DFT results

Q: What does HSE06 on r2SCAN+rVV10 geometries give for (Sr, Ta)-codoped t-ZrO2 (P42/nmc) with dopants on 6.25% and 12.5% of cation sites, respectively (zero external stress, random alloy modelled by one Zr26Ta4Sr2O64 SQS) (remark: not checked against measurements; the tetragonal cell is distorted, and is tetragonal only on average)?
A: The highest occupied energy level vs. that of the polar Pca2_1 polymorph, aligned on the anions is -0.03 eV and the conduction-band offset relative to the polar Pca21 phase (anion-aligned) is 0.21 eV.

Task: estimate the HSE06 on r2SCAN+rVV10 geometries result for P21/c Hf0.5Zr0.5O2 with 6.25% of the cations replaced by Sr and 12.5% by Nb (zero external stress, random alloy modelled by one Hf13Zr13Nb4Sr2O64 SQS) (remark: not checked against measurements).
Answer: highest occupied energy level vs. that of the polar Pca2_1 polymorph, aligned on the anions -0.01 eV and conduction-band offset relative to the polar Pca21 phase (anion-aligned) -0.04 eV

Q: What does HSE06 on r2SCAN+rVV10 geometries give for (Ga, V)-codoped t-ZrO2 (P42/nmc) with dopants on 3.12% and 3.12% of cation sites, respectively (zero external stress, random alloy modelled by one Zr30GaVO64 SQS) (remark: not checked against measurements)?
A: The highest occupied energy level vs. that of the polar Pca2_1 polymorph, aligned on the anions is -0.17 eV and the conduction-band offset relative to the polar Pca21 phase (anion-aligned) is 0.56 eV.